Within PBEsol on rescaled r²SCAN geometries, Br bound to the W vacancy in cubic tungsten mononitride (space group Pm-3m, #221) (Br next to 3 W and 7 N, host N displaced off the lattice sites) (remark: not checked against measurements; the lowest interstitial has a host atom off its site, which may take a high barrier to reach; in the undisturbed crystal it would dissolve less, bind to vacancies much more strongly and perhaps move faster; the small cell strains the interstitial, raising its energy) is found to have a ZPE-uncorrected E_bind(Br_i–vacancy) with attraction taken as positive of 4.48 eV and a vacancy trap binding energy for the bromine interstitial (attraction positive, r2SCAN ZPVE included) of 4.48 eV. Br trapped at a vacancy of N in Ta2N (space group P-31m) (the lowest of the inequivalent N sites, Br next to 6 Ta and 3 N) was studied in PBEsol on rescaled r²SCAN geometries (remark: not checked against measurements; the lowest interstitial has a host atom off its site, which may take a high barrier to reach; in the undisturbed crystal it would dissolve less, bind to vacancies more strongly and perhaps move faster; the small cell strains the interstitial, raising its energy), where its ZPE-uncorrected E_bind(Br_i–vacancy) with attraction taken as positive equals 2.39 eV and its vacancy trap binding energy for the bromine interstitial (attraction positive, r2SCAN ZPVE included) equals 2.38 eV. Br trapped at a vacancy of Al in RuAl (space group Pm-3m) (Br next to 8 Ru and 6 Al) was studied in RPBE on rescaled r²SCAN geometries (remark: not checked against measurements; the small cell strains the interstitial, raising its energy; the lone vacancy reconstructs, with one Ru atom moved from its own site to a site of Al), where its ZPE-uncorrected E_bind(Br_i–vacancy) with attraction taken as positive equals 6.04 eV and its vacancy trap binding energy for the bromine interstitial (attraction positive, r2SCAN ZPVE included) equals 6.06 eV.